Simulation summary

According to HSE06, TaTi5Fe2 in P-4m2 (remark: doubtful: the cell and its end members may not have kept one structure) has a mixing enthalpy with respect to Pm-3n Ta3Fe and Pm-3n Ti3Fe of -21.1 meV per atom.
At the HISS level, TaTi2Fe in Ama2 (remark: doubtful: the cells may differ in a second way, such as a distortion that only some of them made, so their differences needn't come from the stated change) shows a mixing enthalpy with respect to Pm-3n Ta3Fe and Pm-3n Ti3Fe of -108.6 meV per atom.